First-principles data

Within LAK on r2SCAN geometries, a Zn atom (bonded to 4 O at 1.90 to 2.21 Å) in low-density amorphous structure of InGaZnO$_{4}$ at 4.75 grams per cubic centimetre (defect-free, melt-quenched sample 2) (remark: such values missed their lab check; a learned potential made the glass) is found to have a quadrupole coupling C_Q of ⁶⁷Zn of 37.7 MHz.